Simulation summary

Calculations on a-Si0.95Ca0.05OxNy (N/(N+O) = 0.52) with r2SCAN+rVV10 (remark: a learned potential made the glass) yield a harmonic heat capacity at 500 K of 0.953 J/g·K and a harmonic heat capacity at 600 K of 1.02 J/g·K.